Computed values

* Fe3PbSn2 [P6/mmm]: HSE12s (remark: not the ground state; doubtful) mean atomic volume 20.7 Å3/atom